Calculated properties

At the r²SCAN level, HfZrTi2N4 (R3m, No. 160) (under 9 GPa) shows an average DOS within approximately ±0.2 eV of the Fermi level of 0.323 states/eV per atom.

According to LDA, MnPd3Cu4 (Immm) has a magnetization M of 0.5 μB/atom.

According to evGW0@r2SCAN, LaInS2 (R-3m, No. 166) (ε_biax = +3% in the (0001) plane, all other strains zero) has a computed E_gap of 2.7 eV.

According to MS-PBEl, HgMoO4 (mercury(II) molybdate) (P2/c, No. 13) has a computed E_gap of 1.8 eV.

According to WC, ZrTiPt2Pd4 (P4/mmm) has a reflectivity R(λ = 589 nm) of 63.95 %, a refractive index at a wavelength of 589 nm of 5.151, an extinction coefficient k at 589 nm of 4.396, a refractive index at a wavelength of 193 nm of 1.144 and an extinction coefficient k at 193 nm of 1.950.

At the PBEsol level, MgGeIn2Sb2O8 (Cm, No. 8) shows a formation enthalpy of -1.5 eV/atom.

According to PBEsol, Ba4PBiSe (I4mm, No. 107) has a directionally averaged hole effective mass (harmonic mean) of 0.536 m_e.

Experiment gives unstrained Pt0.5Ni0.5 (alloy, disordered fcc, Fm-3m) a band gap of 0 eV (a metal, no gap). At the HSE06 level, CuAu-type NiPt (-1.2% (100) biaxial strain) shows a computed E_gap of 0.0 eV.